DFT results

According to r2SCAN+rVV10//rev-vdW-DF2, the reaction CH3NH2* → CH3NH* + H* on Al-terminated Al3Ti(110) (remark: not checked against measurements) has a reaction energy (each species adsorbed separately) of -0.30 eV.